[B1WC] Al₅Bi₂As₂Sb (R3m, #160): theoretical direct gap E_g,dir = 0.685 eV
[r²SCAN] AgMgBi (F4̄3m, #216), at p = 3 GPa: V/N = 23.7 Å³ per atom
[r²SCAN] Zn₂CdHgS₃Se (Amm2, #38): hole effective mass (harmonic mean over directions) = 0.293 m₀, frequency of the highest optical mode at Γ in the computed cell = 300.5 cm^-1, enthalpy of mixing ΔH_mix from the Amm2 end members Cd₃HgS₃Se and Zn₃HgS₃Se = 9.802 meV per atom
[EV93] WP2 (C2/m): density of states N(E) averaged over approximately E_F ± 0.2 eV = 0.294 states/eV per atom